Calculated properties

C8H2I4O4 (C2/m) by rVV10 → K0 14 GPa